DFT results

| Formula | Symmetry | Case | Functional | Remark | Result |
|---|---|---|---|---|---|
| FrLuSe2 | R-3m | - | PET-MAD-S 1.6 (machine-learned potential) | - | G_Hill 20.15 GPa; modulus of elasticity (Hill average) 50.46 GPa; elastic modulus C11 66.46 GPa; elastic modulus C12 17.66 GPa; elastic modulus C13 16.72 GPa; elastic modulus C33 69.87 GPa |
| Ti2CuB2 | Cmmm | - | HISS+SOC | - | calculated E_gap 0.00 eV |
| MoCo | Pmma | - | hybrid DFT (HSE06) | - | cell volume per atom 12.4 A^3/atom |
| Sr2MnPbTe4 | P2/m | - | DFT (r2SCAN) | - | maximum local spin moment 4.698 μB |
| In5Ga2P5As2 | R3m | +1.5% biaxial strain in the (0001) plane, other dimensions held | DFT (PBEsol) | - | strain energy 5.317 meV/atom; mean biaxial stress (tension positive) 2.229 GPa |
| Ti4GaGeN2 | P-6m2 | - | r2SCAN+D3(BJ)-ATM | - | average DOS within approximately ±0.2 eV of the Fermi level 0.449 states/eV per atom |
| Li4AgCl5 | R3m | under uniaxial strain of +1% in the [1-100] direction | DFT (PBEsol) | - | strain energy 0.114 meV/atom; uniaxial stress (tension positive) 0.174 GPa |
| AlB4Sb5 | R3m | - | DFT (PBEsol) | without LO-TO splitting | top zone-centre optical mode 594 cm^-1 |
| VWS2Te2 | P-6m2 | - | r2SCAN+rVV10 | - | density 7.149 g/cm^3; average nearest-neighbour interatomic distance 2.562 Å; cell length a 3.372 Å; length of lattice vector c 13.07 Å; ⟨dNN⟩ (V site, 6-fold coordination) 2.419 Å |
| MgHf4InC2 | P-6m2 | - | DFT (LDA) | - | average DOS within approximately ±0.2 eV of the Fermi level 0.511 states/eV per atom |
| Pb2CdSe2Te | P3m1 | - | MACE-MPA-0 (machine-learned potential) | without LO-TO splitting | top zone-centre optical mode 150 cm^-1 |
| antiperovskite Co3MgC | Pm-3m | - | HSEsol | doubtful | cell volume per atom 10.9 A^3/atom |